DFT results

compound  symmetry  method  net magnetization [Bohr magnetons per atom]
ordered Rb0.2Li0.8Br  Cc  r²SCAN+rVV10  0.00